TaNb7As3P5 (C2), neutral Nb-on-As antisite (next to 6 Nb), 32-atom cell, from the pure elements by SOGGA (remark: doubtful: it includes the strain energy of another functional's geometry) -> formation enthalpy 4.30 eV
tetragonal La<sub>2</sub>Zn<sub>7</sub>Ga (P-4m2), neutral V<sub>La</sub>, 30-atom cell, from the pure elements by optPBE-vdW (remark: doubtful: it includes the strain energy of another functional's geometry) -> formation enthalpy 3.37 eV
orthorhombic In<sub>7</sub>P<sub>3</sub>As<sub>4</sub> (Imm2), neutral P<sub>As</sub> (site 2 of 2), 28-atom cell, from the pure elements by r2SCAN+rVV10 -> formation enthalpy 0.02 eV
ZnP2O4H4 (Pmma), neutral Zn vacancy, 44-atom cell, from the pure elements by r2SCAN+D3(BJ)-ATM -> formation enthalpy 7.29 eV
orthorhombic GaSI (Pmn2<sub>1</sub>), neutral V<sub>S</sub>, 36-atom cell, from the pure elements by r2SCAN+D3(BJ) -> formation enthalpy 3.22 eV
Ga3AlP2Sb2 (Pm), neutral P-on-Sb antisite (next to 4 Ga), 32-atom cell, from the pure elements by HSE06 (remark: doubtful: it includes the strain energy of another functional's geometry) -> formation enthalpy -0.57 eV
S1 Se1 Te2 Zn4 (No. 82), neutral tellurium antisite on the sulfur site, 32-atom cell, chemical potentials of the pure elements by r2SCAN -> formation enthalpy 0.94 eV
trigonal In<sub>2</sub>GaP<sub>2</sub>As (P-3m1), neutral V<sub>P</sub>, 24-atom cell, from the pure elements by HSE06 (remark: doubtful: it includes the strain energy of another functional's geometry) -> formation enthalpy -0.13 eV